Simulation summary

compound  system  theory  remark  result
Al<sub>2</sub>SeTe<sub>2</sub> quintuple layer of α-In<sub>2</sub>Se<sub>3</sub> type (Te-Al-Te-Al-Se from the top)  polar form: fourfold metal down, structure: reversed, fourfold metal up, lattice of the polar form  PBEsol with spin-orbit coupling  not checked against measurements  E<sub>VBM</sub>(Γ) − E<sub>vac</sub> (top side) -3.923 eV; E<sub>C</sub> − E<sub>vac</sub> (vacuum above, CBM at k = Γ + 0.92(M − Γ)) -3.295 eV
heterobilayer of PtSSe over ZrS<sub>2</sub>, stacked AbC BaC, with atomic planes S, Pt, Se from the bottom up in the upper layer  atomic planes listed from the bottom, A/B/C for anions, layers strained to share one in-plane unit cell  rev-vdW-DF2  not checked against measurements  vacuum-aligned VBM (upper-side vacuum) -5.598 eV; CBM energy referenced to the top-surface vacuum level -5.006 eV
an α-In2Se3-type monolayer of GaInSe3 (Se-Ga-Se-In-Se from the bottom)  relaxed from a polar start, fourfold metal below and sixfold above  LDA  not checked against measurements  vacuum-aligned VBM (upper-side vacuum) -6.291 eV; CBM energy referenced to the top-surface vacuum level -5.910 eV
stack of α-In2Se3 (fourfold side up), α-In2Se3 (fourfold side down) and α-In2Se3 (fourfold side down) (bottom to top) in AcBbA CaAbC BcCaB stacking  anion positions in capital letters, lowest atomic plane first  r2SCAN+rVV10  not checked against measurements; rough, as the gap is nearly or fully closed  VB maximum at 0.30 of the Γ-to-M segment (upper vacuum level set to zero) -6.706 eV; contribution of layer 1 from the bottom to the valence band maximum 0.00 %; contribution of layer 2 from the bottom to the valence band maximum 0.00 %; contribution of layer 3 from the bottom to the valence band maximum 100 %; CBM energy at the Γ point referenced to the top-surface vacuum level -6.689 eV; fraction of the CBM state localized on layer 1 from the bottom 44 %
AbbA CbA-stacked SnSSe/GaSe heterobilayer with SnSSe on top (Se-Sn-S from the bottom)  atomic planes listed from the bottom, A/B/C for anions, layers strained to share one in-plane unit cell  HSE06 on r2SCAN+rVV10 geometries  not checked against measurements  VB maximum position w.r.t. the vacuum above the slab (at 0.21 of the Γ→K segment) -6.551 eV; contribution of layer 1 from the bottom to the valence band maximum 89 %; contribution of layer 2 from the bottom to the valence band maximum 11 %; E<sub>CBM</sub>(M) − E<sub>vac</sub> (top side) -5.206 eV; fraction of the CBM state localized on layer 1 from the bottom 3 %; fraction of the CBM state localized on layer 2 from the bottom 97 %
bilayer MoSSe with the Se–Se interface (S–Mo–Se/Se–Mo–S) and AbA BcB stacking  -4% in-plane biaxial strain, sites labeled bottom to top, uppercase for anions and lowercase for cations  rev-vdW-DF2  not checked against measurements  vacuum-aligned VBM (upper-side vacuum) -6.102 eV; CBM energy referenced to the top-surface vacuum level -4.865 eV
AgLaP2S6 monolayer with the CuInP2S6 prototype structure  relaxed from a polar start, dipole pointing down  r2SCAN+rVV10  not checked against measurements; another form is lower than the polar one  valence band maximum relative to the vacuum above (at M) -6.644 eV; CB edge position (K point) vs. top vacuum level -3.948 eV
heterobilayer of PtSSe over PtS<sub>2</sub>, stacked AbC BaC, with atomic planes Se, Pt, S from the bottom up in the upper layer  atomic planes listed from the bottom, A/B/C for anions, layers strained to share one in-plane unit cell  rev-vdW-DF2 with spin-orbit coupling  not checked against measurements  VB maximum position w.r.t. the vacuum above the slab (at 0.27 of the Γ→K segment) -6.289 eV; contribution of layer 1 from the bottom to the valence band maximum 22 %; contribution of layer 2 from the bottom to the valence band maximum 78 %; E<sub>C</sub> − E<sub>vac</sub> (vacuum above, CBM at k = Γ + 0.50(M − Γ)) -5.494 eV; fraction of the CBM state localized on layer 1 from the bottom 78 %; fraction of the CBM state localized on layer 2 from the bottom 22 %
monolayer H-MoTe<sub>2</sub> on a monolayer of polar Ga<sub>2</sub>Te<sub>3</sub> isostructural with α-In<sub>2</sub>Se<sub>3</sub>  2×2 on √3×√3 cells, rotated by 30°, the polar layer strained to fit, the polar layer's dipole away from H-MoTe2, which lies on its sixfold side  optB86b-vdW  not checked against measurements; rough, as the gap is nearly or fully closed  vacuum-aligned VBM (upper-side vacuum) -4.995 eV; CBM energy referenced to the top-surface vacuum level -4.934 eV
bilayer of MoSiGeN4 (N-Si-N-Mo-N-Ge-N from the bottom) on WSi2N4 in AbBcBbA BcCaCcB stacking  atomic planes listed from the bottom, A/B/C for anions, layers strained to share one in-plane unit cell  HSE06 on r2SCAN+rVV10 geometries  not checked against measurements  E<sub>VBM</sub>(Γ) − E<sub>vac</sub> (top side) -5.906 eV; contribution of layer 1 from the bottom to the valence band maximum 99 %; contribution of layer 2 from the bottom to the valence band maximum 1 %; CB edge position (K point) vs. top vacuum level -4.218 eV; fraction of the CBM state localized on layer 1 from the bottom 0.00 %; fraction of the CBM state localized on layer 2 from the bottom 100 %
a bilayer of α-In2Se3-type Ga2Te3 (fourfold side up) on α-In2Se3-type Ga2Te3 (fourfold side down) in AbBcA CaBbC stacking  sites lettered from the bottom, anions in capitals  rev-vdW-DF2  not checked against measurements; rough, as the gap is nearly or fully closed; a layer's own planes slip at some shifts, so it may keep its form only by symmetry  vacuum-aligned VBM (upper-side vacuum) -4.511 eV; CBM energy referenced to the top-surface vacuum level -4.674 eV
a parallel bilayer of MgCl2 on GaS in AbbA CaB stacking  sites lettered from the bottom, anions in capitals, strained to a common lattice  r2SCAN+rVV10  not checked against measurements  VB maximum position w.r.t. the vacuum above the slab (at 0.25 of the Γ→K segment) -6.353 eV; contribution of layer 1 from the bottom to the valence band maximum 98 %; contribution of layer 2 from the bottom to the valence band maximum 2 %; E<sub>CBM</sub>(M) − E<sub>vac</sub> (top side) -3.639 eV; fraction of the CBM state localized on layer 1 from the bottom 100 %; fraction of the CBM state localized on layer 2 from the bottom 0.00 %
two-layer GaS in parallel orientation (lower layer AbbA, upper layer BccB)  2 GPa out-of-plane compression, bottom-to-top site notation, anions capitalized  LDA  not checked against measurements  vacuum-aligned VBM (upper-side vacuum) -5.928 eV; CBM energy referenced to the top-surface vacuum level -4.152 eV
bilayer of GaSe-type Ga2SeTe (Se-Ga-Ga-Te from the bottom) on ZrSe2 in AbC AccA stacking  atomic planes listed from the bottom, A/B/C for anions, layers strained to share one in-plane unit cell  optB86b-vdW  not checked against measurements; rough, as the gap is nearly or fully closed  vacuum-aligned VBM (upper-side vacuum) -4.902 eV; CBM energy referenced to the top-surface vacuum level -4.848 eV
bilayer of GaSe-type In2SSe (S-In-In-Se from the bottom) on InSe in AbbA BaaB stacking  atomic planes listed from the bottom, A/B/C for anions, layers strained to share one in-plane unit cell  r2SCAN+rVV10  not checked against measurements  VB maximum position w.r.t. the vacuum above the slab (at 0.15 of the Γ→K segment) -5.968 eV; contribution of layer 1 from the bottom to the valence band maximum 56 %; contribution of layer 2 from the bottom to the valence band maximum 44 %; CBM energy at the Γ point referenced to the top-surface vacuum level -4.391 eV; fraction of the CBM state localized on layer 1 from the bottom 24 %; fraction of the CBM state localized on layer 2 from the bottom 76 %
bilayer of PtSSe (Se-Pt-S from the bottom) on H-MoTe2 in AbA CaB stacking  atomic planes listed from the bottom, A/B/C for anions, layers strained to share one in-plane unit cell  rev-vdW-DF2 with spin-orbit coupling  not checked against measurements  K-point valence band edge referenced to the upper vacuum level -5.825 eV; contribution of layer 1 from the bottom to the valence band maximum 98 %; contribution of layer 2 from the bottom to the valence band maximum 2 %; conduction band minimum at 0.73 of the way along Γ–K relative to the top vacuum level -5.140 eV; fraction of the CBM state localized on layer 1 from the bottom 10 %; fraction of the CBM state localized on layer 2 from the bottom 90 %
a 6-layer stack of BN in Ab Bc Ca Ab Bc Ab stacking  sites lettered from the bottom, anions in capitals  LDA  not checked against measurements  vacuum-aligned VBM (upper-side vacuum) -5.694 eV; CBM energy referenced to the top-surface vacuum level -1.991 eV